First-principles data

## hydroxylated α-cristobalite SiO2(101) (single silanols, 4.9 OH/nm²), band of the O-H stretch of OH bonded to Si (one mode per cell) at the reacting site before the step O-SiMe3* + MgCp2 → O-Mg(C5H5)* + Si(C5H5)Me3 (earlier: SiMe3(NMe2) binds at O-H and loses NMe2 as HNMe2), 1.6 nm² cell
rev-vdW-DF2 results
remark: not checked against measurements
infrared intensity (per cell, field normal to the surface): 29 km/mol

## CH2CHCH2* → CH2CHCH* + H* on Al/Rh-terminated RhAl(110) with 5.9 preadsorbed AlCl per nm², 1.01 nm² cell
rev-vdW-DF2 results
remark: not checked against measurements; an adsorbed state may be short-lived
reaction energy (each species adsorbed separately): 1.00 eV

## Bi at the Σ13 (431)[-111] symmetric tilt grain boundary in bcc Mo, one solute atom per 1.01 nm²
RPBE results
remark: only its sign in r2SCAN was checked against measurements
Rice-Wang change in the work of separation per solute atom (negative if embrittling) (solute left where the cleavage finds it): -2.45 eV

## V_Ge near the SiO2/Si0.75Ge0.25(110) interface with Si0.75Ge0.25 coherently strained to Si, 6.8 Å into the Si0.75Ge0.25 from interface 1, at a site bonded to 1 Ge + 3 Si
TASK results
remark: one site in one model; shallow levels aren't counted; a nearby site is lower; a lower state of another sort isn't counted
stable charge with the Fermi level at the VBM of Si0.75Ge0.25: 0.00 e
stable charge with the Fermi level at the CBM of Si0.75Ge0.25: -2 e